DFT results

Within transition-state theory on optB88-vdW//r²SCAN+rVV10, trichloro(cyclopentadienyl)hafnium adsorbed on a full inhibitor layer of bis(dimethylamino)dimethylsilane (bound by SiMe2(NMe2)2 → SiC6H17N2* + ½ H2; 1.9 per nm²), less one molecule per cell, on Ru (0001), bare (at a gas pressure of 10 Pa, in a 1.57 nm² simulation cell) (remark: not checked against measurements; with estimated vibrations) is found to have a log10 of the equilibrium fractional coverage by the intact molecule, ignoring reactions (250 °C) of 0.0.
Within r²SCAN-D4//PBE0-D3(BJ), the gas-phase reaction [SnH2]2 → 2 SnH2 (remark: not checked against measurements) is found to have a dissociation enthalpy at 298 K of 173.1 kJ/mol.
An In atom (bonded to 5 O; to 6 O without the defect; 2.42 Å from the defect) at an O vacancy (charge 0; the missing O was bonded to 2 In and 1 Ga; nearest metals Ga at 1.5 Å, In at 1.8 Å, In at 2.4 Å, Zn at 3.2 Å and Zn at 3.2 Å) in non-crystalline InGaZnO4 formed by cooling at 3 kelvin per picosecond was studied in r2SCAN (remark: not checked against measurements; a learned potential made the glass; with the core hole its sign may differ), where its initial-state In 1s binding-energy shift (relative to its element's mean in the defect-free film) equals 0.41 eV and its initial-state In 1s binding-energy shift (relative to the same atom without the defect) equals 0.31 eV.
Within PBEsol on r²SCAN geometries, Au migration by the vacancy mechanism in Mo2N (space group I41/amd) (on Mo's site, paired with a vacancy of Mo, rich limits set by the pure elements or spontaneous vacancies, ignoring other compounds) (remark: the same calculation in r2SCAN missed its lab check; the host's order may not be its lowest; the perfect host can distort, which makes this less sure; may not be converged with the cell's size; diffusion in real samples may be far faster) is found to have an activation energy of diffusion with equilibrium vacancies (Mo-rich) of 2.84 eV and an activation energy of diffusion with equilibrium vacancies (N-rich) of 2.55 eV.